At the rev-vdW-DF2 level, the band of the symmetric C-H stretch of CH3 bonded to O (one mode per cell) at the reacting site after the step O-H* + Hf(MeCp)2Me(OMe) → O-Hf(MeCp)2(OMe)* + CH4 on (101) surface of α-cristobalite SiO2 with 4.9 Q³ silanols/nm² (cell area 1.6 nm²) (remark: the product may have lower forms) shows an average length of the stretching bonds of 1.105 Å. According to DFT (r2SCAN), Cl_i in an Mo(110)/a-Al2O3/Mo(110) stack (2.6 Å from the outermost electrode layer at interface 1, areal density 8.9×10¹³ cm⁻²) (remark: one site in one model; not checked against measurements) has a formation energy with E_F at the electrode Fermi level, relative to Cl2 molecules of -1.79 eV. According to RPBE ΔSCF on r²SCAN+rVV10 geometries, a C atom (in CH3AlCl; bonded to 3 H and Al) of reacted AlMeCl2 (split into CH3AlCl (on Ru) and Cl (on Ru)) on adsorbate-free Ru(0001) (coverage 0.99 × 10¹⁴ cm⁻²) (remark: its lab check passed, but had no case like this; other products may be lower) has a C 1s BE (vs. E_F, one-point calibration to experiment) of 283.08 eV. According to DFT (r2SCAN), an O atom (bonded to 3 In at 2.10 to 2.22 Å) in amorphous In-Ga oxide (In:Ga = 3:1) (defect-free, quenched sample 2) (remark: such values missed their lab check; a learned potential made the glass) has a ¹⁷O C_Q of 4.59 MHz and a quadrupolar asymmetry of 0.22. According to LAK ΔSCF on r²SCAN geometries, a Zn atom (neighbours O at 1.96, 2.09 and 2.18 Å; H at 1.54 Å; nearest metal Ga at 3.07 Å; 1.54 Å from the defect) at interstitial H (charge -1; as H on metal; nearest metals Zn at 1.5 Å, Ga at 2.5 Å, Ga at 2.7 Å, In at 2.9 Å and Ga at 3.0 Å) in InGaZnO4 quenched into the amorphous state at 3 K ps⁻¹ (remark: not checked against measurements; a learned potential made the glass; usually not the lowest form at this charge; includes a lasting rearrangement of the glass; without the cell's charged background, about 0.2 eV higher per unit of positive charge) has a Zn 2p BE shift vs. mean Zn BE of the defect-free film of 0.05 eV. At the ωB97M-V/SMD//B3LYP-D4 level, the intermediate of the Al(OH)2(H2O)-OAl(OH)2(H2O) + H2SO4 reaction (Al2O3 cluster model, Al–O cleavage, in water) (3 further explicit waters, etchant at 1 mol/L, its parts already together, a path on which the metal first binds the new group; at this point: with the bond whole and a new group other than water on the metal) shows an Al-O Wiberg bond order (bond to the leaving group) of 0.42, an IAO-derived charge of the aluminum center of 1.47 e and a charge of the departing O atom in the intrinsic atomic orbital basis of -0.91 e. At the PBE0-D3(BJ)//ωB97X-D3(BJ) level, the NiF⁻ + Cl dissociation channel of electron attachment to an isolated NiFCl molecule (remark: not checked against measurements; a ground state's spin is unsure) shows a reaction threshold energy from thermochemistry at 0 K of 2.76 eV. According to B2GP-PLYP-D3(BJ)//ωB97X-D3(BJ), the gas-phase dissociative ionization e⁻ + HfCp2F → HfCpF + Cp⁺ + 2 e⁻ (remark: not checked against measurements) has a reaction threshold energy from thermochemistry at 0 K of 12.85 eV. At the r²SCAN + harmonic transition-state theory level, near-interface regular oxygen atom, a-Al2O3 on a-InGa3Zn2O8 (6.5 Å into the amorphous InGa3Zn2O8 from interface 2, total charge +1, reaction: O-H → H on another O, sought towards the channel's middle) (remark: one path at one site in one model; only H's modes are counted; no tunnelling; not checked against measurements) shows a k_H/k_D for the reverse reaction at 125 °C of 3.7 and a k_H/k_D for the reverse reaction at 400 °C of 2.4. At the binary-encounter-Bethe (BEB) theory on Hartree-Fock orbitals with an ωB97M-V threshold level, gaseous ZrCl(OH)3 (name: chlorotrihydroxozirconium) (remark: not checked against measurements; Hartree-Fock's electronic state may differ from DFT's) shows a Maxwellian EII rate coefficient at kT_e = 2 eV of 1.9e-16 m³/s, a Maxwellian EII rate coefficient at kT_e = 3 eV of 1.8e-15 m³/s, a Maxwellian EII rate coefficient at kT_e = 5 eV of 1.4e-14 m³/s and a Maxwellian EII rate coefficient at kT_e = 10 eV of 7.6e-14 m³/s. According to B3LYP-D4/C-PCM, the sixth transition state in the aqueous cleavage of the Si-N bond of Si(NH2)2F-NHSiH3 (a cluster model of silicon nitride) by water (6 further explicit waters, in pure water, associative path; at this point: Si-N breaks) has a r(Si–N_leaving) of 2.841 Å and a magnitude of the imaginary frequency ν‡ of 60 cm-1. According to TASK, Si dangling bond back-bonded to two Si and one O near the interface of the HfO2/SiO2/Si(001) stack (interface 1 (SiO2 on the upper Si(001) face), 0.6 Å into the Si) (remark: one site in one model; the same calculation in HSE06 failed its lab check) has a thermodynamic transition level ε(+1/0) relative to the Si valence band maximum of 0.17 eV. At the ωB97M-V//ωB97X-D3(BJ) level, the gas-phase dissociation SnMe3(NSi2H6)⁺ → SnMe3 + NSi2H6⁺ (rearranged) (remark: not checked against measurements) shows a 0 K dissociation energy of 1.19 eV. At the HSE06 on r²SCAN+rVV10 geometries level, a 4-layer stack of WS2 in AbA BcB CaC AcA stacking (sites lettered from the bottom, anions in capitals) (remark: not checked against measurements) shows an avg. ESP at layer 2 atoms minus avg. ESP at layer 1 atoms (bottom-up numbering) of -42.0 mV, an avg. ESP at layer 3 atoms minus avg. ESP at layer 2 atoms (bottom-up numbering) of -49.5 mV and an avg. ESP at layer 4 atoms minus avg. ESP at layer 3 atoms (bottom-up numbering) of -6.5 mV. At the ωB97M-V/SMD//B3LYP-D4 with no outer waters and a literature proton hydration energy level, [Pd(OH)2(H2O)4]2+ = [Pd(OH)3(H2O)3]+ + H+ (aqueous) (remark: this method missed its lab check; the method's mean absolute error on like measurements is 4.1 log units) shows a dissociation constant (pKa, 25 °C) of -10.0 and a standard Gibbs free energy of reaction at 25 °C of -56.8 kJ mol⁻¹. According to PBE0-D3(BJ), gaseous Ag(hfac)(PMe3) (hfac: hexafluoroacetylacetonato) has a permanent electric dipole moment of 9.63 D, a highest occupied molecular orbital eigenvalue, ε_HOMO of -6.82 eV, a calculated frontier orbital energy gap of 5.17 eV, a zero-point vibrational energy of 474.8 kJ mol⁻¹, a standard absolute molar entropy, 298 K of 655 J/(mol K) and a harmonic vibrational frequency of the most intense IR band of 1183 cm-1. According to r²SCAN+rVV10, the reaction [C6H5N]H* + MoO2Cl2 → [C6H5N]MoO2Cl* + HCl at a full inhibitor layer of aniline (bound by aniline + OH* → C6H6N* + H2O; 4.5 per nm²), less one molecule per cell, on amorphous Al2O3 with 7.2 OH per nm² (1.11 nm² cell) (remark: not checked against measurements; one patch of a glass that a learned potential made; the slab has a lower form) has a ΔE_TS (vs. separated reactants) of 0.11 eV, a barrier height measured from the adsorbed state of 0.72 eV, a reaction energy to the adsorbed products, relative to the separated reactants of -0.29 eV and an overall energy change of reaction from isolated reactants to isolated products of -0.07 eV. According to HSE06-D3(BJ)//r²SCAN+rVV10, the etch reaction 1/2 Ga2O3(s) + 3 HCl(g) + 2 CO(g) → GaCl3(CO)2(g) + 1.5 H2O(g) of Ga2O3(s) (space group C2/m) (remark: only r2SCAN+rVV10 has a lab check's verdict) has a net reaction energy per atom removed of -0.65 eV. According to r²SCAN+rVV10//rev-vdW-DF2, CH3O on HfN(100) with mixed Hf/N termination (surface cell area 1.03 nm²) (remark: not checked against measurements; the program warned about an electronic state) has an average formation energy per adsorbate at a coverage of 1.0 nm⁻², relative to gas-phase CH4, H2O and H2 of -0.89 eV, an average formation energy per adsorbate at a coverage of 7.8 nm⁻², relative to gas-phase CH4, H2O and H2 of -1.03 eV, an average formation energy per adsorbate at a coverage of 8.8 nm⁻², relative to gas-phase CH4, H2O and H2 of -1.00 eV and an average formation energy per adsorbate at a coverage of 9.7 nm⁻², relative to gas-phase CH4, H2O and H2 of -0.89 eV. According to LAK on r²SCAN geometries, an O atom (bonded to 4 In; 2.66 Å from the defect) at an O vacancy (charge +2; the missing O was bonded to 4 In; nearest metals In at 2.5 Å, In at 2.6 Å, In at 2.6 Å, In at 2.8 Å and In at 3.3 Å) in In2O3 in the amorphous phase (remark: such values missed their lab check; a learned potential made the glass) has a ¹⁷O C_Q of 3.05 MHz. According to rev-vdW-DF2, the elementary step C2H4* + O* → CH2CH* + OH* on Pt(111) has a C-H separation at the saddle point for the dissociating bond of 1.37 Å, a H···O distance in the TS geometry (bond making) of 1.23 Å, a magnitude of the imaginary frequency at the transition state in the rigid-slab approximation of 1401 cm-1, a q_Bader(ads) at the TS of -0.49 e and a ZPE correction to the forward barrier of -0.18 eV. At the optB88-vdW//r²SCAN+rVV10 level, the reaction MoCl5 → MoCl4* + Cl* on Cu2O(100) with 5.6×10¹⁴ cm⁻² bridging OH (copper native oxide model) (1.43 nm² supercell) (remark: r2SCAN+rVV10 missed its lab check on barriers; a lower path may exist; a spin crossing wasn't calculated; an electron probably moves on adsorption; includes a rearrangement of the surface) shows a barrier height measured from the adsorbed state of 0.44 eV. At the rev-vdW-DF2 level, the reaction RuF5* + Si* → RuF4* + SiF* on Ru/Si-terminated CsCl-type RuSi(110) (remark: the barrier may be too low, as DFT didn't follow the whole path) shows a Ru-F separation at the saddle point for the dissociating bond of 2.05 Å, a F···Si distance in the TS geometry (bond making) of 2.70 Å, a magnitude of the imaginary frequency at the transition state in the rigid-slab approximation of 96 cm-1, a q_Bader(ads) at the TS of -1.60 e and a ZPE correction to the forward barrier of 0.05 eV. At the DFT (r2SCAN) level, an O atom (neighbours Ga at 1.79 Å (which has 3 O), Zn at 1.90 Å (4 O), In at 2.08 Å (6 O); 3.0 Å from the defect) at an O vacancy (charge +1; the missing O was bonded to 1 In, 1 Ga and 2 Zn; nearest metals Ga at 1.8 Å, In at 2.3 Å, Zn at 2.3 Å, Zn at 2.5 Å and Zn at 3.4 Å) in amorphous phase of In-Ga-Zn-O with 4:1:1 cation stoichiometry (remark: a learned potential made the glass; it may ionize in a larger cell; this form is never the stable one in HSE06) shows an atomic s spin population ρ_s in the PAW sphere of 0.006 electrons and a p-projected spin density integrated over the atomic PAW sphere of 0.042 electrons. According to PBEsol ΔSCF on r²SCAN+rVV10 geometries, a C atom (in C6H15NSi; bonded to 3 H and C; one of 4 alike) of reacted SiH3(NiPr2) (split into C6H16NSi (on N and Ta) and H (on Ta)) on clean c-TaN(100) with a distorted structure (coverage 0.65 × 10¹⁴ cm⁻²) (remark: its lab check passed, but had no case like this; the thin slab distorts; the surface is metastable, as it has a lower form; the slab is probably too thin, so it may be 0.4 eV off; other products may be lower; the hole is probably overscreened in this small cell) has a C 1s BE (vs. E_F, one-point calibration to experiment) of 285.67 eV. At the PBE0-D3(BJ)//ωB97X-D3(BJ) level, the gas-phase dissociative ionization e⁻ + PhCOOH → Ph⁺ + HOCO + 2 e⁻ (parent molecule: benzoic acid) shows a reaction threshold energy from thermochemistry at 0 K of 12.79 eV. According to ωB97M-V/SMD//B3LYP-D4, the aqueous cleavage of the Ti-N bond of Ti(OOH)(OH)2-NHTi(OH)3 (a cluster model of titanium nitride in peroxide) by HF with H3O⁺ (3 additional explicit water molecules, 1 M preassociated etchant, incoming ligand binds to the metal first) (remark: this method missed its lab check; no saddle was found, so a constrained structure stands in for it; includes the metal's uptake of water; the metal may hold too few waters; forms with a further bridge, which can be much lower, were left out) has a TS2 electronic energy (Ti-N bond breaks, vs. free reactants) of -90.8 kJ mol⁻¹. According to ωB97M-V//ωB97X-D3(BJ), the gas-phase dissociation TiCl(OMe)3⁺ → TiCl(OMe)2⁺ + OCH3 (remark: not checked against measurements) has a 0 K dissociation energy of 1.95 eV. According to r²SCAN + Landauer transport, phosphorus replacing nickel at a Σ5 (210)[001] symmetrical tilt boundary in CsCl-structured NiAl (2.73 solutes per nm² of boundary) (remark: this method missed its lab check on pure metals' clean boundaries; may not be converged) has an added area-specific resistance vs. the undoped boundary of 0.383 fΩ m², a resistance-area product of 1.20 fΩ m², an average reflection probability R of 55.0 % and a Landauer conductance divided by cross-sectional area of 0.4581 ×10¹⁵ S/m². According to harmonic transition-state theory on optB88-vdW//rev-vdW-DF2, the reaction NH3* + F* → NH2* + HF* on Si-terminated TaSi2(10-12) (remark: the same calculation in rev-vdW-DF2 missed its lab check on barriers; the saddle is mainly another motion than the bond's breaking) has a log₁₀(k_1/s⁻¹), forward step, per site with θ = 1 for each adsorbed reactant, T = 200 °C of 0.2, a log₁₀(k_1/s⁻¹), forward step, per site with θ = 1 for each adsorbed reactant, T = 300 °C of 2.4, a log₁₀(k_1/s⁻¹), forward step, per site with θ = 1 for each adsorbed reactant, T = 400 °C of 3.9 and a log10 of the reverse reaction rate per site in s⁻¹ at unit coverages and 300 °C of 6.6. According to scalar-relativistic Hartree-Fock, an isolated pair of neutral He and Zr atoms (lowest electronic state found, head-on collision, by centre-of-mass energy) (remark: not checked against measurements) has a classical turning point at 1 eV of 1.735 Å, a classical turning point at 3 eV of 1.481 Å, a classical turning point at 10 eV of 1.201 Å, a classical turning point at 30 eV of 0.924 Å, a classical turning point at 100 eV of 0.644 Å and a classical turning point at 300 eV of 0.4421 Å. At the r²SCAN on r²SCAN+rVV10 geometries level, a C atom (bonded to O and W, and to Si of the surface) of intact adsorbed W(CO)6 on clean NiSi(010) surface (indexed in Pnma with b as the shortest axis) (coverage 0.89 × 10¹⁴ cm⁻²) (remark: the thin slab distorts; the surface is metastable, as it has a lower form; a bond of the surface opens) shows a Bader atomic charge q(C) in the electronic ground state of -0.26 e, a Bader charge on C in the core-hole state, including the charge of the hole of -0.76 e and an adsorbate Bader electron gain in the core-hole state (overstates charge transfer) of 1.00.